DFT results

1. CuScS$_2$ (copper scandium sulfide) in No. 156, (01-12) surface plane: r²SCAN γ$_{surf}$ 0.55 J m⁻²
2. ThCN in No. 12: RPBE E$_{ads}$(N) from RPBE 0.14 eV
3. CaHgO$_2$ (calcium mercury oxide) in No. 166: an optimally tuned hybrid (PBE-based, with a spin-orbit correction) calculated difference between the minimum direct gap and the fundamental gap with the optimally tuned hybrid functional 0.45 eV
4. Sc2Rh3Bi2 in I4/mmm: r²SCAN ΔH$_f$ -0.66 eV per atom
5. BaLaGaHfO6 in R3, interstitial Cu: the study of a defect (r2SCAN, against HSE06's band edges) energy of formation of the defect with the Fermi energy at the gap centre, in the growth limit that favours it 3.78 eV, mid-gap formation enthalpy ΔH$_f$ of the Cu interstitial (Δμ_Cu = 0 relative to the element) 3.78 eV
6. Ag$_2$Nb$_3$O$_9$ (silver niobium oxide) in No. 1: r²SCAN mass per unit volume 6.00 g/cm³, decomposition energy (negative if stable) 30 meV atom⁻¹, energy of cohesion 5.80 eV per atom, N(E$_F$) 0.27 per eV per atom
7. Ra3Pb2O3 in P4/nmm, (001) surface: r²SCAN (remark: on the first side of (001), next to O and Ra) r2SCAN dissociative adsorption energy of H$_2$ (adjacent fragments) -0.16 eV
8. Li$_7$BiGa$_4$O$_{12}$ (lithium bismuth gallium oxide) in No. 31: r2SCAN+rVV10 ΔH$_f$ -2.05 eV per atom
9. NaNb$_4$O$_5$Cl in No. 123, (001) surface plane: BEEF-vdW, on RPBE's structures BEEF-vdW-computed energy of adsorption for CO -0.87 eV
10. Ti8Mo9Al47 in Pmmm: r²SCAN shear modulus G 101 GPa, E 242 GPa
11. OsIr2 in Cmcm, (001) surface: RPBE (remark: on the first side of (001), nearest to Os) RPBE energy of N$_2$ fragments coadsorbed on neighboring sites 0.48 eV
12. ZnFe2(AsO3)2(OH)2 in C2/m, element: O: r2SCAN+U surface V_O formation energy 2.05 eV